DFT results

AlN, vacancy–Sc complex (V_Al–Sc_Al), charge -2, spin 1/2, about C1 symmetry, nucleus: Al with 4 N at 1.87 to 1.90 Å, 1.87 Å from the atom with the most spin, the lower in isotropic coupling's size of 2 such / DD-PBE0 on HSE06 geometries (remark: the isotropic part lacks core polarization) / ²⁷Al isotropic hyperfine coupling constant: -29.1 MHz / ²⁷Al anisotropic hyperfine constant b (A∥ = a + 2b): 1.10 MHz